Calculated properties

With HSE06, we obtain for Sr₂CdP₂ (space group Ibam) a computed Eg of 1.68 eV. With GW (G0W0 from PBE), we obtain for ZnTe (zinc telluride) (space group F-43m) a computed Eg of 1.75 eV. Experimentally, it has a band gap of 2.26 eV (298 K).